Calculated properties

crystal & case & functional & remark & result \\
\hline
CO adsorbed on Rh(211) & - & detailed balance with unit sticking on r2SCAN+rVV10//rev-vdW-DF2 & the same calculation in rev-vdW-DF2 missed its lab check on binding energies; the slab's lower magnetic state isn't used & log10 of the thermal desorption rate constant k$_{des}$ in s⁻¹ at 200 °C -8.8; log10 of the thermal desorption rate constant k$_{des}$ in s⁻¹ at 300 °C -4.5; log10 of the thermal desorption rate constant k$_{des}$ in s⁻¹ at 400 °C -1.6 \\
wurtzite GaN with 16.7% Zn and 8.33% Ta on the cation sublattice & stress-free, one quasi-random Ga36Zn8Ta4N48 cell & r2SCAN+rVV10 & - & effective coordination of Ga atoms 3.9; mean Ga bond length 1.945 Å; effective coordination of Zn atoms 3.9; mean Zn bond length 2.021 Å; effective coordination of Ta atoms 4.0; mean Ta bond length 1.946 Å \\